Within TASK, N on O's site near the interface of amorphous Al2O3 on amorphous InGaZnO4 (6.5 Å into the amorphous InGaZnO4 from interface 1) (remark: one site in one model; one charge is only metastable; the glass itself may hold the carrier; includes a wider rearrangement of the stack; its depth differs with its charge; the same calculation in HSE06 missed its lab check) is found to have a thermodynamic transition level ε(+4/+3) relative to the valence band maximum of amorphous InGaZnO$_{4}$ of -0.32 eV. N_O near the a-SiO$_{2}$/a-InGaZnO$_{4}$ interface (distance from interface 2 into the amorphous InGaZnO$_{4}$: 6.3 Å) was studied in TASK (remark: one site in one model; a metastable level in HSE06; includes a wider rearrangement of the stack; an unsure charge correction; its depth differs with its charge; the same calculation in HSE06 missed its lab check), where its thermodynamic transition level ε(+5/+4) relative to the valence band maximum of amorphous InGaZnO$_{4}$ equals 1.23 eV. oxygen-vacancy–sulfur complex near the interface of an amorphous HfO$_{2}$ film on amorphous InGaZnO$_{4}$ (distance from interface 1 into the amorphous InGaZnO$_{4}$: 0.8 Å) was studied in HISS (remark: one site in one model; a metastable level in HSE06; the glass itself may hold the carrier; the passivant doesn't stay bonded at the defect; includes a wider rearrangement of the stack; an unsure charge correction; the same calculation in HSE06 missed its lab check), where its thermodynamic transition level ε(+6/+5) relative to the valence band maximum of amorphous InGaZnO$_{4}$ equals 2.82 eV.